First-principles data

1. tetragonal ordered Sc2Al0.5In0.5Si2 (space group P4/m, tetragonal), under +6.75% shear between [110] and [001]: DFT-r2SCAN electronic density of states near the Fermi level (within about 0.2 eV) 0.347 states/eV per atom, total energy per atom referenced to zero strain 23.23 meV atom⁻¹, shear stress 6.112 GPa
2. tetragonal Au2NiPd3 (space group P4/mmm, tetragonal): EAM (force field) (remark: without LO-TO splitting) top zone-centre optical mode 224 cm-1
3. tetragonal Ag2CaSi2 (space group I4/mmm, tetragonal), under biaxial strain of -1.2% in the (100) plane: DFT-r2SCAN atomic volume 19 Å³ per atom
4. orthorhombic Al2Cu12MgLi (space group Imm2, orthorhombic), (010) plane strained biaxially by +1.6%, remaining dimensions unchanged: DFT-r2SCAN mean NN distance 2.567 angstrom, minimum first-shell coordination distance d_min of Li 2.585 angstrom, distance from lithium to the furthest atom in its first coordination sphere 2.624 angstrom
5. rhombohedral TaAlPb2O6 (space group R-3, rhombohedral): rev-vdW-DF2 hole eff. mass (directional harmonic avg.) 0.646 m₀
6. Ti5NbIr6 (space group Immm): DFT-HSE06 (remark: doubtful: it includes the strain energy of another functional's geometry) ΔE_f -1.0 eV atom⁻¹
7. Fe2Pd6Au (space group Fmmm), spins alternating (100) planes: DFT-r2SCAN (remark: doubtful: it includes the strain energy of another functional's geometry) E − E_FM (reference started ferromagnetic) 76.68 meV per Fe atom
8. trigonal PoBiBr (space group P3m1, trigonal): HSE06+D3(BJ) computed energy band gap 1.0 eV